First-principles data

compound; system; method; r(Mo–Br) of the scissile bond [Å]; Mo–Br Mayer BO (bond cleaved in the reaction); r(Al–H) of the scissile bond [Å]; Al–H Mayer BO (bond cleaved in the reaction); r_Mo–H (bond formed during the reaction) [Å]; Mayer bond index of the Mo-H bond that the reaction creates
an intermediate of the gas-phase ligand exchange MoH(O)2Br + AlH3 → MoH2(O)2 + AlH2Br; singlet, whose only reacting bonds are the old Mo-Br and the new Mo-H; ωB97X-D3(BJ); 2.44; 1.00; 4.55; 0.00; 1.66; 0.90